Calculated properties

Compound & Space group & Case & Theory & Result \\
\hline
Li2TaNbO6 & R-3 & +1.5% uniaxial strain along [0001] & MACE-MPA-0+D3(BJ) (machine-learned potential) & E(ε) − E(0) 1.478 meV atom⁻¹; uniaxial stress (tension positive) 2.952 GPa \\
Ti$_{3}$CN$_{2}$ & Immm & -2.4% isotropic strain within the (010) plane & MACE-MPA-0 (machine-learned potential) & E(ε) − E(0) 25.26 meV atom⁻¹; average in-plane normal stress (+ tensile, − compressive) -18.54 GPa \\
WMo3Te8 & P-6m2 & -3% uniaxial strain along [11-20] & DFT-LDA & E(ε) − E(0) 10.04 meV atom⁻¹; uniaxial stress (tension positive) -4.583 GPa \\
ordered Zr$_{0.5}$Hf$_{0.5}$O$_{2}$ & P-4m2 & uniaxial [110] strain of +1.2% & PET-OMat-S (machine-learned potential) & E(ε) − E(0) 2.005 meV atom⁻¹; uniaxial stress (tension positive) 4.760 GPa \\
ordered Sn$_{0.4}$Ge$_{0.6}$S$_{0.2}$Se$_{0.8}$ & Cm & +0.5% isotropic strain within the (001) plane & r2SCAN meta-GGA & E(ε) − E(0) 0.354 meV atom⁻¹; average in-plane normal stress (+ tensile, − compressive) 0.502 GPa \\
MgSc$_{6}$HfO$_{12}$ & C2 & -1.5% isotropic strain within the (001) plane & DFT (PBE) & E(ε) − E(0) 3.710 meV atom⁻¹; average in-plane normal stress (+ tensile, − compressive) -2.633 GPa \\
orthorhombic BaPbO$_{3}$ & - & +1% axial strain along [100] at fixed cross-section & r2SCAN meta-GGA & E(ε) − E(0) 0.746 meV atom⁻¹; uniaxial stress (tension positive) 1.952 GPa \\
Si2GeSn & P3m1 & +2.25% uniaxial strain along [11-20] & DFT (PBE) & E(ε) − E(0) 4.177 meV atom⁻¹; uniaxial stress (tension positive) 2.383 GPa \\
Cu$_{2}$ZnSnS$_{4}$ & I-4 & uniaxial [001] strain of -0.75% & DFT (PBE) & E(ε) − E(0) 0.181 meV atom⁻¹; uniaxial stress (tension positive) -0.372 GPa \\
ordered AlP$_{0.25}$As$_{0.5}$Sb$_{0.25}$ & Pmm2 & uniaxial [001] strain of +1% & MACE-MPA-0 (machine-learned potential) & E(ε) − E(0) 0.459 meV atom⁻¹; uniaxial stress (tension positive) 0.621 GPa \\
ordered PbSnS$_{1.5}$Se$_{0.5}$ & Pm & under +3% shear between [010] and [100] & DFT (PBEsol) & E(ε) − E(0) 2.343 meV atom⁻¹; σ$_{shear}$ 0.976 GPa \\
ScTeCl & - & 2D slab, biaxially strained in plane by +1% & DFT (PBEsol) & E(ε) − E(0) 1.307 meV atom⁻¹; avg. in-plane σ$_{2D}$ (tension > 0) 0.516 N/m \\
Ti4CN3 & P4/mmm & +2% uniaxial strain along [001], other dimensions held & PET-OMAD-S (machine-learned potential) & E(ε) − E(0) 6.143 meV atom⁻¹; uniaxial stress (tension positive) 9.907 GPa \\
TiSi$_{2}$O$_{6}$ & C222 & +1.2% isotropic strain within the (100) plane & DFT-LDA & E(ε) − E(0) 2.068 meV atom⁻¹; average in-plane normal stress (+ tensile, − compressive) 1.940 GPa \\
LaYV$_{2}$O$_{8}$ & I-4m2 & under +3.38% shear between [110] and [001] & PET-MAD-S 1.6 (machine-learned potential) & E(ε) − E(0) 1.973 meV atom⁻¹; σ$_{shear}$ 1.316 GPa \\
hcp Re & - & -0.75% isotropic strain within the (0001) plane & EAM (force field) & E(ε) − E(0) 3.922 meV atom⁻¹; average in-plane normal stress (+ tensile, − compressive) -5.748 GPa \\